{"compound": "Pt2RhGe4", "space_group": "C2/m, no. 12", "method": "vdW-DF2", "density of states within about 0.2 eV of the Fermi energy [states/eV per atom]": 0.262}
{"compound": "TaTi", "space_group": "P4/nmm, no. 129", "system": "(0 0 1) face, thickness t = 6.4 Å", "method": "vdW-DF3-opt1", "density of states within about 0.2 eV of the Fermi energy [states/eV per atom]": 1.167}